First-principles data

## Ce3CrN6 (space group Cmc21)
r2SCAN results
splitting of the top two valence bands: 0.00 eV

## SrY3Ir8 (space group R3m, #160)
r2SCAN results
electronic DOS at the Fermi energy: 0.73 per eV per atom

## NaPb2RhO6 (space group R3, #146)
r2SCAN results
electronic density of states N(EF) with SO coupling: 0.21 per eV per atom

## NiAu2F8 (space group P21/c, #14)
r²SCAN+U results
average nickel spin moment with its induced spin polarisation included: 2 μB